Within PET-OMat-S (machine-learned potential), trigonal YAu2As2 in P-3m1 is found to have a cell volume per atom of 22.0 A^3/atom.
Within optB88-vdW, rhombohedral Sr2Au3Ge in R-3m is found to have a cell volume per atom of 23.3 A^3/atom.
Sr4Al6O12Te sodalite was studied in HSE, where its cell volume per atom equals 18.0 A^3/atom.
Within SevenNet-0 (machine-learned potential), cubic CaLaCd2 in Fm-3m is found to have a cell volume per atom of 29.6 A^3/atom.
trigonal Bi2STeCl2 in P3m1 (+1% strain applied along the [0001] axis) was studied in r²SCAN+D3(BJ), where its cell volume per atom equals 30.8 A^3/atom.
CuAu-ordered GaAlN2 in P-4m2 (at 12 GPa) was studied in WC, where its cell volume per atom equals 10.4 A^3/atom.
orthorhombic GaAlB2Sb4 in Pmm2 was studied in PET-OMat-S (machine-learned potential), where its cell volume per atom equals 24.0 A^3/atom.
Mg3GeTe4 in I-42m was studied in SevenNet-0 (machine-learned potential), where its cell volume per atom equals 35.3 A^3/atom.
rhombohedral Cd4Zn3S5Te2 in R3m (at p = 1.5 GPa) was studied in r²SCAN+D3(BJ), where its cell volume per atom equals 24.3 A^3/atom.
hexagonal CoAl2 in P-62m was studied in PET-OMat-S (machine-learned potential), where its cell volume per atom equals 13.1 A^3/atom.
B3 BeTe ((111) in-plane biaxial strain of +1.5%) was studied in r²SCAN, where its cell volume per atom equals 23.3 A^3/atom.
Within r²SCAN, trigonal Al3P2As in P3m1 (-0.75% strain applied along the [1-100] axis) is found to have a cell volume per atom of 21.2 A^3/atom.